Crystal; System; Theory; Result
gas-phase ligand exchange Ru(EtCp)2 + Al(CH3)3 → Ru(EtCp)(CH3) + Al(EtCp)(CH3)2; -; ωB97X-D3(BJ); "Ru-C distance (reacting bond in the first reactant) 2.16 Å; Ru-C Mayer bond order (reacting bond in the first reactant) 2.42; Hirshfeld charge on the Ru in the first reactant 0.30 e; Al-C distance (reacting bond in the second reactant) 1.96 Å; Al-C Mayer bond order (reacting bond in the second reactant) 1.05; Hirshfeld charge on the Al in the second reactant 0.59 e"
reactant complex of the gas-phase ligand exchange Ru(C2H5)Cp(CO)2 + AlI3 → RuCpI(CO)2 + Al(C2H5)I2; S = 0; ωB97X-D3(BJ); "Ru-C distance (bond that the reaction breaks) 2.13 Å; Ru-C Mayer bond order (bond that the reaction breaks) 0.92; Al-I distance (bond that the reaction breaks) 2.47 Å; Al-I Mayer bond order (bond that the reaction breaks) 1.15; Ru-I distance (bond that the reaction forms) 4.59 Å; Ru-I Mayer bond order (bond that the reaction forms) 0.00"
the gas-phase reaction Ru(EtCp)(dmpd) + Si(OH)4 → Ru(OSi(OH)3)(EtCp) + Hdmpd; "second reactant: a molecular model of a silanol, in a model with no Si-H; surface modeled: silica; Hdmpd: 2,4-dimethyl-1,3-pentadiene, dmpd: 2,4-dimethylpentadienyl"; ωB97X-D3(BJ); "Ru-C distance (reacting bond in the first reactant) 2.13 Å; Ru-C Mayer bond order (reacting bond in the first reactant) 2.96; Hirshfeld charge on the Ru in the first reactant 0.34 e; H-O distance (reacting bond in the second reactant) 0.96 Å; H-O Mayer bond order (reacting bond in the second reactant) 0.94"
gaseous Ru(CO)(N2)⁻; doublet, anion of: carbonyl(dinitrogen)ruthenium; ωB97X-D3(BJ); "Ru-C distance 1.840 Å; Ru-N distance (center to ligand) 1.967 Å; C-Ru-N angle 179 degrees"
the reactant complex of the gas-phase ligand exchange Ru(C2H5)Cp(CO)2 + AlH(CH3)2 → RuHCp(CO)2 + Al(C2H5)(CH3)2; singlet; ωB97X-D3(BJ); "Ru-C distance (bond that the reaction breaks) 2.15 Å; Ru-C Mayer bond order (bond that the reaction breaks) 0.89; Al-H distance (bond that the reaction breaks) 1.60 Å; Al-H Mayer bond order (bond that the reaction breaks) 0.93; Ru-H distance (bond that the reaction forms) 3.57 Å; Ru-H Mayer bond order (bond that the reaction forms) 0.00"
gas-phase protolysis Ru(EtCp)2 + HCl → Ru(EtCp)Cl + EtCpH; EtCpH: 1-ethylcyclopentadiene; ωB97X-D3(BJ); "Ru-C distance (reacting bond in the first reactant) 2.16 Å; Ru-C Mayer bond order (reacting bond in the first reactant) 2.42; Hirshfeld charge on the Ru in the first reactant 0.30 e; H-Cl distance (reacting bond in the second reactant) 1.28 Å; H-Cl Mayer bond order (reacting bond in the second reactant) 0.99"
intermediate of the gas-phase ligand exchange Ru(C2H5)Cp(CO)2 + AlH3 → RuH(C2H5)(CO)2 + AlH2Cp; spin multiplicity 1, containing both the breaking and the forming bonds; ωB97X-D3(BJ); "Ru-C distance (bond that the reaction breaks) 2.57 Å; Ru-C Mayer bond order (bond that the reaction breaks) 0.49; Al-H distance (bond that the reaction breaks) 1.78 Å; Al-H Mayer bond order (bond that the reaction breaks) 0.49; Ru-H distance (bond that the reaction forms) 1.74 Å; Ru-H Mayer bond order (bond that the reaction forms) 0.43"
product complex of the gas-phase protolysis Ru(EtCp)2 + CH3OH → Ru(CH3O)(EtCp) + EtCpH; "singlet; EtCpH: 1-ethylcyclopentadiene"; ωB97X-D3(BJ); "Ru-C distance (bond that the reaction breaks) 2.10 Å; Ru-C Mayer bond order (bond that the reaction breaks) 2.42; H-O distance (bond that the reaction breaks) 2.24 Å; H-O Mayer bond order (bond that the reaction breaks) 0.00; Ru-O distance (bond that the reaction forms) 2.05 Å; Ru-O Mayer bond order (bond that the reaction forms) 0.64"
product complex of the gas-phase reaction RuCp2 + Si(CH3)(OSiH3)3 → Ru(CH3)Cp + Si(OSiH3)3(cyclo[CHCHCHCHCH]); "singlet; second reactant: a molecular model of a methyl; surface modeled: a low-k organosilicate"; ωB97X-D3(BJ); "Ru-C distance (bond that the reaction breaks) 2.10 Å; Ru-C Mayer bond order (bond that the reaction breaks) 2.51; Si-C distance (bond that the reaction breaks) 3.16 Å; Si-C Mayer bond order (bond that the reaction breaks) 0.04; Ru-C distance (bond that the reaction forms) 2.14 Å; Ru-C Mayer bond order (bond that the reaction forms) 0.86"